[r2SCAN] tetragonal Ta6GeBi [P4/mmm]: enthalpy of formation = 0.03 eV atom⁻¹
[r²SCAN+rVV10] trigonal PtCuSe2 [P3m1]: enthalpy of formation = -0.11 eV atom⁻¹
[PBEsol] rhombohedral Mo4Be3ZnN8 [R3m]: enthalpy of formation = -0.76 eV atom⁻¹
[r2SCAN] triclinic TaPmBr8 [P-1]: enthalpy of formation = -1.51 eV atom⁻¹